Computed values

Na3Pu3VS8 (space group R-3m, #166) | DFT-r2SCAN | shortest V–S distance 2.51 Å | shortest Pu–S distance 2.75 Å | shortest Na–S distance 2.88 Å